With r²SCAN, we obtain for LiMoF4 in I41md an atomic volume of 11.9 Å³/atom.
With HSE06, we obtain for tetragonal ordered K₁.₅Na₀.₅O in P4₂/mcm an atomic volume of 19.8 Å³/atom.
Calculations on tetragonal cesium telluride in P4/nmm with GGA-PBE yield an atomic volume of 55.8 Å³/atom.
With HSE06, we obtain for monoclinic lanthanum cobalt manganite an atomic volume of 11.8 Å³/atom.